Computed values

With r2SCAN, we obtain for orthorhombic Pd3Au2Ga8 (space group Cmmm, No. 65) an interband ε2 (0.5 eV) of 89, an interband ε2 (0.75 eV) of 73, an interband ε2 (1 eV) of 50, an interband ε2 (1.25 eV) of 32, an interband ε2 (1.5 eV) of 25 and an interband ε2 (2 eV) of 21.

Calculations on tetragonal Sr2MgAu3As4 (space group P-4m2, No. 115) with r2SCAN yield an interband ε2 (3 eV) of 11 and an interband ε2 (5 eV) of 7.9.

With r2SCAN, we obtain for tetragonal La2Au4GeSi3 (space group P-4m2, No. 115) an interband ε2 (0.5 eV) of 53, an interband ε2 (0.75 eV) of 42, an interband ε2 (1 eV) of 30, an interband ε2 (1.25 eV) of 19, an interband ε2 (1.5 eV) of 15 and an interband ε2 (2 eV) of 21.

Calculations on tetragonal HfCu4Zn4 (space group I4/mmm, No. 139) with r2SCAN yield an interband ε2 (3 eV) of 12 and an interband ε2 (5 eV) of 8.3.

With r2SCAN, we obtain for tetragonal HfTiZn (space group P4/mmm, No. 123) an interband ε2 (3 eV) of 13 and an interband ε2 (5 eV) of 7.7.

Calculations on hexagonal Sc3RhIr2Sn3 (space group P-62m, No. 189) with r2SCAN yield an interband ε2 (0.5 eV) of 37, an interband ε2 (0.75 eV) of 11, an interband ε2 (1 eV) of 5.4, an interband ε2 (1.25 eV) of 6.4, an interband ε2 (1.5 eV) of 12 and an interband ε2 (2 eV) of 17.

Calculations on tetragonal TaRu3Al2 (space group P4/mmm, No. 123) with r2SCAN yield an interband ε2 (0.5 eV) of 15, an interband ε2 (0.75 eV) of 6.9, an interband ε2 (1 eV) of 5.4, an interband ε2 (1.25 eV) of 7.0, an interband ε2 (1.5 eV) of 8.8 and an interband ε2 (2 eV) of 18.

Calculations on tetragonal Ti2NiAl (space group I4/mmm, No. 139) with r2SCAN yield an interband ε2 (3 eV) of 17 and an interband ε2 (5 eV) of 9.4.

With r2SCAN, we obtain for cubic NiAlP (space group F-43m, No. 216) an interband ε2 (0.5 eV) of 3.8, an interband ε2 (0.75 eV) of 6.2, an interband ε2 (1 eV) of 10, an interband ε2 (1.25 eV) of 8.9, an interband ε2 (1.5 eV) of 8.0 and an interband ε2 (2 eV) of 10.

With r2SCAN, we obtain for CoRu3 (space group P-6m2) an interband ε2 (3 eV) of 29 and an interband ε2 (5 eV) of 7.5.

Calculations on monoclinic Ni3As2Se2 (space group C2/m, No. 12) with r2SCAN yield an interband ε2 (0.5 eV) of 64, an interband ε2 (0.75 eV) of 55, an interband ε2 (1 eV) of 50, an interband ε2 (1.25 eV) of 39, an interband ε2 (1.5 eV) of 31 and an interband ε2 (2 eV) of 19.

Calculations on Y2PdAuGa4 (space group Amm2) with r2SCAN yield an interband ε2 (3 eV) of 15 and an interband ε2 (5 eV) of 8.9.

With r2SCAN, we obtain for Sc5MgZn4 (space group P4/mmm) an interband ε2 (0.5 eV) of 32, an interband ε2 (0.75 eV) of 19, an interband ε2 (1 eV) of 21, an interband ε2 (1.25 eV) of 22, an interband ε2 (1.5 eV) of 23 and an interband ε2 (2 eV) of 16.

Calculations on cubic Cs3Pb4F12 (space group Im-3m, No. 229) with r2SCAN yield an interband ε2 (3 eV) of 0.10 and an interband ε2 (5 eV) of 0.82.

With r2SCAN+rVV10, we obtain for monoclinic Sc4Te5Se (space group C2/m, No. 12) an interband ε2 (3 eV) of 8.2 and an interband ε2 (5 eV) of 6.6.

With r2SCAN+rVV10, we obtain for tetragonal La2YP2 (space group P4/mbm, No. 127) an interband ε2 (0.5 eV) of 22, an interband ε2 (0.75 eV) of 28, an interband ε2 (1 eV) of 16, an interband ε2 (1.25 eV) of 12, an interband ε2 (1.5 eV) of 6.9 and an interband ε2 (2 eV) of 6.5.